Simulation summary

formula  symmetry  system  method  remark  result
amorphous In-Zn oxide (In:Zn = 1:5)  -  Zn atom (bonded to 4 O at 1.96 to 2.05 Å), defect-free, quenched sample 4  r²SCAN  such values missed their lab check; a learned potential made the glass  ⁶⁷Zn quadrupolar coupling constant C_Q -16.8 MHz; asymmetry parameter η of the electric field gradient tensor 0.79
wurtzite GaN  P63mc  Be on Ga's site next to interstitial Be, charge +1, Cs symmetry, local vibrational mode: the 7th highest of 10, in a phonon gap  r²SCAN  -  E_kin(atom)/E_kin(mode) for the defect Be farther from its nearest N 0.24; proportion of the vibrational mode's kinetic energy carried by an N neighbour 1.77 Å away from the Be of the defect (greater share of 2 such neighbours) 0.22; proportion of the vibrational mode's kinetic energy carried by an N neighbour 1.77 Å away from the Be of the defect (lesser share of 2 such neighbours) 0.21; mode kinetic energy fraction on the defect Be with the shorter nearest-neighbor Be–N distance 0.09; mode kinetic energy fraction on N at 1.68 Å from the defect's Be 0.03; fraction of the mode's kinetic energy on a Ga atom 2.41 Å from the defect's Be atom (larger fraction of 2 such atoms) 0.03
missing O atom near the interface of an Al2SiO5 film on GaN(0001)  -  4.0 Å from interface 1 into the amorphous Al2SiO5, Ga-polar (0001) GaN/Al2SiO5 interface, site with 2 Al + 1 Si neighbours  HSE  one site in one model; a nearby site is lower; a lower state of another sort isn't counted; includes a wider rearrangement of the stack; a lower structure may be missing; this method missed its lab check; includes rebonding  configuration coordinate displacement ΔQ for the +2/0 transition 20.4 amu^½ Å
gaseous YH(OiPr)2  -  name: hydridodiisopropoxoyttrium  binary-encounter-Bethe (BEB) theory on G0W0 levels//ωB97X-D3(BJ)  not checked against measurements  σ_ion (total, electron impact, 10 eV) 0.285 Å²; σ_ion (total, electron impact, 12 eV) 1.49 Å²; σ_ion (total, electron impact, 15 eV) 4.19 Å²; σ_ion (total, electron impact, 20 eV) 10.0 Å²; σ_ion (total, electron impact, 30 eV) 18.2 Å²; σ_ion (total, electron impact, 50 eV) 25.0 Å²
RuO2/o-Hf0.5Zr0.5O2/RuO2 stack in short circuit ((001)-oriented Pca2_1 film, O-terminated (100) electrodes)  -  8 cation planes thick, ordered alloy, rutile RuO2 strained to fit the film, abrupt single-domain model, polarization counted from cubic fluorite, with 1/2 O removed and 1/2 N added for each outermost cation at its top interface, polarized toward the top interface  r2SCAN+rVV10  not checked against measurements; an electrode reconstructed; the film became distorted at an interface; sensitive to spin in the reference capacitor; the reference film became distorted at an interface  change in the top electron barrier on going from the stoichiometric to the off-stoichiometric interface -0.21 eV
cubic BN (F-43m) doped with O on 6.25% of the N sites (5.3×10²¹ cm⁻³)  -  neutral dopants in a periodic supercell, undoped r2SCAN lattice parameters, without SOC  LAK on r2SCAN geometries  the same calculation in HSE06 missed its lab check  calculated E_g(doped) − E_g(undoped), taken between host-like band edges 0.004 eV
Hg-doped GaN (P63mc, 2.78% of Ga sites substituted, 1.2×10²¹ cm⁻³)  -  neutral dopants in a periodic supercell, undoped r2SCAN lattice parameters, without SOC  TASK on r2SCAN geometries  not checked against measurements; its carriers are neither clearly free nor bound; the valence band edge is ill-defined  calculated VBM-referenced mean energy of the in-gap impurity band (IB) for minority spin 0.22 eV; calculated minority-spin in-gap impurity band minimum (energy above the VBM) -0.02 eV; calculated top of the minority-spin in-gap impurity band relative to the VBM 0.46 eV; minority-spin in-gap impurity band filling 50 %; Hg site-projected character of the minority-spin impurity band (IB) within the bandgap 15 %; projection of the spin-down (minority) in-gap impurity band onto the atoms adjacent to Hg 42 %
monoclinic HfO2  P21/c  Sr on Hf's site next to a vacancy of O, on the O site with 3 Hf neighbours at a mean 2.08 Å, net spin 1 μB at charge +1 and 0 μB at charge 0  DD-r2SCAN  one charge is never the lowest (negative U); the host also self-traps holes; from an extrapolated curve; such barriers missed their lab check, and real ones can be far lower  classical barrier for hole capture at charge state 0 (configuration-coordinate diagram) 0.01 eV; Marcus barrier for hole capture in charge state 0 0.02 eV
ruthenium (Ru)  P63/mmc, hexagonal  Si atom adsorption on the (0001) surface, unreconstructed, stepped (01-19) surface, average terrace width 10.5 Å, A and B steps alternating, at the close-packed B step (triangular microfacet), Si adsorbed at the step at one per 8.1 Å of step, bonded to 1 step-foot Ru, 2 terrace Ru and 2 upper-edge Ru  r2SCAN+rVV10 on rescaled PBEsol geometries  not checked against measurements  energy relative to the most stable terrace site -0.74 eV
(2×1)-reconstructed Si(100) surface with each dimer atom capped by a single H  -  band of the antisymmetric C-H stretch of CH3 bonded to C (12 modes per cell) at the reacting site after the step Si-H* + Hf(NEt2)4 → Si-Hf(NEt2)3* + HNEt2, 1.2 nm² supercell  r2SCAN+rVV10  the product may have lower forms  average length of the bonds undergoing the stretching vibration 1.093 Å; axial component of the bond's Cartesian interatomic force constant 29.8 eV/Å²
the reaction SiH3N(CH3)2* → SiH2N(CH3)2* + H* on Si-terminated tetragonal WSi2(112) precovered with 14.5 F per nm²  -  1.24 nm² cell  RPBE//rev-vdW-DF2  the layer has a lower arrangement that the search missed; the surface itself rearranges; the layer rearranges into a higher form than its reference, and a lower one may exist; may include a further rebuilding of the surface; it binds differently on the clean surface  ΔE_TS relative to the clean surface (gas-phase reference for both) 2.01 eV
amorphous In-Zn mixed oxide with a molar In-to-Zn ratio of 1:2  -  O atom (bonded to 1 In and 3 Zn; 2.86 Å from the defect) at an O vacancy holding two H (charge +2; as one H on metal and a hydroxyl; the missing O was bonded to 2 In and 1 Zn; nearest metals Zn at 1.9 Å, In at 2.0 Å, In at 2.0 Å, In at 3.2 Å and Zn at 3.9 Å)  LAK on r2SCAN geometries  such values missed their lab check; a learned potential made the glass; the sign means little, as η is near 1  C_Q(¹⁷O) -1.98 MHz
non-crystalline SiO2 bearing 4.1 fluorine atoms per nm²  -  etch step (*O)3SiF + HF(g) → (*O)2SiF2 + *OH (HF breaking the Si-O back bond), 1.45 nm² slab cell, reaction at the Si with starting bonds of 1.56 Å to F and 1.61, 1.62 and 1.64 Å to O, of which the 1.64 Å one is cleaved  HSE06-D3(BJ)//r2SCAN+rVV10 with a ωB97M-V cluster correction  not checked against measurements; one patch of a glass that a learned potential made; one site of one small amorphous model; the surface is metastable, as it has a lower form  binding energy of the reactant to the surface (negative if bound) -0.25 eV; energy of the product state with respect to the non-interacting reactants -1.19 eV
fluorinated wurtzite ZnO(10-10) with 11.9 F/nm²  -  ligand transfer F* + AlF(CH3)2 → CH3* + AlF2(CH3), which hands CH3 to a top Zn atom (originally bonded to 4 F and 1 O), surface unit cell of 1.34 nm²  RPBE//r2SCAN+rVV10  r2SCAN+rVV10 missed its lab check on barriers; a higher saddle may lie on the way; the surface is metastable, as it has a lower form  activation energy from the adsorbed state 0.87 eV; apparent activation barrier relative to the separated reactants 0.38 eV; reverse barrier from the adsorbed products 1.17 eV
(La, H)-codoped HfO2 in the antipolar Pbca structure (3.12% cation and 1.56% anion substitution, respectively)  -  no applied stress, one SQS realization with cell contents Hf31LaO63H  r2SCAN+rVV10  not checked against measurements  relative energy with respect to the ferroelectric Pca2_1 phase -16.3 meV per formula unit
Sc-substituted polar orthorhombic Hf0.25Zr0.75O2 with Sc on 12.5% of cation sites and 3.12% of the O sites vacant to compensate it  -  σ = 0, Zr21Hf7Sc4O62 SQS (one configuration), homogeneous P reversal through P4_2/nmc  GGA-PBEsol  the same calculation in r2SCAN+rVV10 missed its lab check; probably an upper bound; real films switch at far lower fields  intrinsic coercive field from the maximum slope of the switching path, forward 5.6 MV/cm; E_c (intrinsic, max. path slope, backward) 4.7 MV/cm
a bilayer of α-In2Se3-type Al2Se3 (fourfold side down) on α-In2Se3-type Al2Se3 (fourfold side up) midway between AcBbA BcCaB and AcBbA CaAbC stacking  -  sites lettered from the bottom, anions in capitals  r2SCAN+rVV10  not checked against measurements  ΔE relative to AcBbA BcCaB stacking 13.10 meV per unit cell; perpendicular distance between facing atomic planes of neighbouring layers 3.503 Å
pre-reaction complex of the gas-phase ligand exchange IrHF5 + SiH4 → IrH2F4 + SiH3F  -  on the quartet potential energy surface  PW6B95-D3(BJ)//ωB97X-D3(BJ)  not checked against measurements; strong spin-orbit coupling is left out  enthalpy change from the free reactants at 298 K -3.4 kJ mol⁻¹
underdense amorphous InGaZnO4 of density 5.53 g/cm³  -  O atom (bonded to 2 In and 1 Zn; 3.61 Å from the defect) at an O vacancy with one H 2.6 Å away (charge -1; as H on metal; the missing O was bonded to 2 In and 1 Zn; the metals nearest to the vacant site are In at 1.5 Å, In at 1.9 Å, Zn at 3.3 Å, Zn at 3.4 Å and Zn at 3.5 Å)  LAK on r2SCAN geometries  such values missed their lab check; a learned potential made the glass; the structure isn't a minimum in HSE06; metals trap two of the electrons, and in HSE06 such forms are almost never as stable as charge +1  C_Q(¹⁷O) 4.94 MHz
adsorbed layer of AlCl on Al-terminated Ni2Al3(10-11)  -  1.21 nm² surface supercell  RPBE//rev-vdW-DF2  not checked against measurements; lies above a mixture of thinner and denser layers in rev-vdW-DF2  E_ads per adsorbate at 4.1 nm⁻² (average, negative = bound) -1.73 eV
amorphous In-Zn oxide (In:Zn = 1:1)  -  In atom (bonded to 5 O at 2.06 to 2.31 Å), defect-free, quenched sample 5  r²SCAN  such values missed their lab check, which had only other elements; a learned potential made the glass; the sign means little, as η is near 1  ¹¹⁵In C_Q 143 MHz; asymmetry parameter η of the electric field gradient tensor 0.94
free-standing (001) slab of monoclinic (P21/c) HfO2 with 6 cation layers  -  2×1, no adsorbates, 2 Nd_Hf + 1 V_O / 53 Å², dopants in the outermost cation layer  one-shot HSE06 on r2SCAN+rVV10 orbitals and geometries  not checked against measurements; includes a lasting rearrangement of the host  Nd doping energy relative to hexagonal Nd2O3 as reactant and monoclinic HfO2 as product -0.577 eV per Nd
Ru2Al3  I4/mmm, tetragonal  Ru randomly substituted for Al, 10% Al-site defects, equivalent to 6.0 in every 100 lattice sites, spins initialized ferromagnetically  GGA-PBEsol  -  typical spacing from one ruthenium atom to the closest other ruthenium atom 2.67 Å; typical nearest-neighbor distance from Ru to Al 2.51 Å; typical spacing from one aluminum atom to the closest other aluminum atom 2.70 Å
reaction SiH3N(CH3)2* → N(CH3)2* + SiH3* on Si-terminated CoSi2(111) precovered with 4.0 (Cp) per nm²  -  1.49 nm² surface supercell  harmonic transition-state theory on RPBE//rev-vdW-DF2  an adsorbed state may be short-lived; the layer has a lower arrangement that the search missed; the barrier may be too high, as the path starts above the reactants' lowest state; the barrier may be too low, as DFT didn't follow the whole path; may be too fast, as any rise to the separated fragments isn't counted; the reactant is unbound in this method, so this means little  log10 of the forward rate constant in s⁻¹ at 200 °C -16.5; log10 of the forward rate constant in s⁻¹ at 300 °C -11.4; log10 of the forward rate constant in s⁻¹ at 400 °C -7.8